## Au2SnSb in R-3m
HSE06 results
elastic Debye temperature θ_D: 140.3 K

## hexagonal Ta4TiVN6 in No. 174
PBEsol results
density of states N(E) averaged over approximately E_F ± 0.4 eV: 0.172 states/eV per atom
Voigt–Reuss–Hill shear modulus: 186.4 GPa
Hill-averaged Young's modulus: 465.3 GPa
elastic stiffness constant C11: 535.7 GPa
elastic stiffness constant C12: 223.6 GPa
elastic stiffness constant C13: 143.6 GPa

## orthorhombic La2Au3Zn in No. 25
MACE-MPA-0 (machine-learned potential) results
bulk modulus K: 69 GPa

## In3BN4 in P-43m
r²SCAN results
remark: doubtful: the gap is so narrow that the bands may be crossed or inverted
calculated band gap E_g: 0.02 eV

## tetragonal ZrNb2N in No. 129
r²SCAN results
lowest optical phonon frequency at Γ (imaginary shown as negative): 84.59 1/cm

## CdSbCl in P21/m
r²SCAN+D3(BJ) results
remark: doubtful: it relaxed to a cell whose proportions differ from the given one's by over 8%
average volume per atom: 29.2 A^3/atom

## orthorhombic Y2CoRu3P4 in No. 21, biaxial ε_∥ = +1%, (001) plane
r²SCAN results
average volume per atom: 15.3 A^3/atom

## tetragonal BaCuAl3 in No. 107
PET-OMat-S (machine-learned potential) results
average volume per atom: 22.2 A^3/atom

## hexagonal Ga5Si in No. 189
PET-MAD-S 1.6 (machine-learned potential) results
average volume per atom: 17.3 A^3/atom

## NaGeCl3 in R3c, +0.75% biaxial strain in the (0001) plane
DD-r²SCANH results
calculated band gap E_g: 6.52 eV

## HfAuCu4 in F-43m, at 8 GPa
PBEsol results
lowest optical phonon frequency at Γ (imaginary shown as negative): 115.5 1/cm

## tetragonal TiSiC2 in No. 115, -1.5% uniaxial strain parallel to [110]
LDA results
total energy per atom referenced to zero strain: 0.647 meV per atom
σ_uniaxial (tensile > 0): -1.052 GPa